Zn3Cu (Pmmm) by DFT-PBEsol -> resistivity ρ at 300 K 5.3 uOhm cm
TiV2C (Cmcm) by DFT-PBEsol -> resistivity ρ at 300 K 41.3 uOhm cm
Cu7Ge (Fm-3m) by DFT-PBEsol -> resistivity ρ at 300 K 5.9 uOhm cm
ScAlSi (I4_1md) by DFT-r2SCAN (remark: doubtful) -> resistivity ρ at 300 K 35.7 uOhm cm
Ta4Nb2C3 (P3m1) by DFT-r2SCAN -> resistivity ρ at 300 K 17.4 uOhm cm
ordered W0.8Mo0.2C (Amm2) by DFT-PBEsol -> resistivity ρ at 300 K 10.4 uOhm cm
Sc2ZrAgCu2Al3 (Amm2) by DFT-r2SCAN -> resistivity ρ at 300 K 44.8 uOhm cm
PtAg (P-6m2) by DFT-r2SCAN -> resistivity ρ at 300 K 4.4 uOhm cm
TiTa2Mo5 (I4/mmm) by DFT-r2SCAN -> resistivity ρ at 300 K 6.5 uOhm cm
NbNi6Si (P-6m2) by DFT-PBEsol -> resistivity ρ at 300 K 18.6 uOhm cm
Nb3Mo3RuIr (Pmm2) by DFT-PBEsol (remark: doubtful) -> resistivity ρ at 300 K 88.8 uOhm cm
TaMoIr2 (Cmmm) by DFT-r2SCAN -> resistivity ρ at 300 K 13.2 uOhm cm
TiMo5Ge2 (P-4m2) by DFT-PBEsol -> resistivity ρ at 300 K 25.8 uOhm cm
Pt3Li2 (P-3m1) by DFT-PBEsol -> resistivity ρ at 300 K 6.6 uOhm cm
NiCuTe (F-43m) by DFT-PBEsol -> resistivity ρ at 300 K 16.6 uOhm cm
SrCu3Ag2 (P6/mmm) by DFT-PBEsol -> resistivity ρ at 300 K 9.6 uOhm cm
ZrTi2VGe2 (P4mm) by DFT-r2SCAN -> resistivity ρ at 300 K 51.8 uOhm cm
PtPd3 (P-6m2) by DFT-PBEsol -> resistivity ρ at 300 K 16.3 uOhm cm
LaTi2Si2N (I4/mmm) by DFT-r2SCAN -> resistivity ρ at 300 K 106.4 uOhm cm
CaCdAg4 (F-43m) by DFT-r2SCAN -> resistivity ρ at 300 K 15.1 uOhm cm
ordered Hf0.5Zr0.5B2 (Immm), on the lattice of HfTaB4 by DFT-PBEsol -> resistivity ρ at 300 K 3.9 uOhm cm
Co2Zn2Si (P-3m1) by DFT-PBEsol -> resistivity ρ at 300 K 14.8 uOhm cm
Ti2PdN (R-3m) by DFT-r2SCAN -> resistivity ρ at 300 K 23.1 uOhm cm
Mo3IrRuAl3 (P3m1) by DFT-r2SCAN -> resistivity ρ at 300 K 50.9 uOhm cm
TiPd7 (Fm-3m) by DFT-PBEsol -> resistivity ρ at 300 K 18.2 uOhm cm
V3SnN (Pm-3m) by DFT-PBEsol -> resistivity ρ at 300 K 80.7 uOhm cm
ordered Hf0.5Ti0.5Au (P4mm) by DFT-r2SCAN -> resistivity ρ at 300 K 17.7 uOhm cm
RuPdZnGa (Pmmm) by DFT-r2SCAN -> resistivity ρ at 300 K 6.6 uOhm cm
Y2ScZn3 (P4/mmm) by DFT-PBEsol -> resistivity ρ at 300 K 66.3 uOhm cm
CaScB4 (P6/mmm) by DFT-r2SCAN -> resistivity ρ at 300 K 18.5 uOhm cm
fcc Ir (Fm-3m), -2.25% uniaxial strain along [111] by DFT-PBEsol -> resistivity ρ at 300 K 4.2 uOhm cm [measured: unstrained Ir (Fm-3m): resistivity = 5.3 μΩ cm (293 K)]
Heusler ScCu2In (Fm-3m) by DFT-r2SCAN -> resistivity ρ at 300 K 14.2 uOhm cm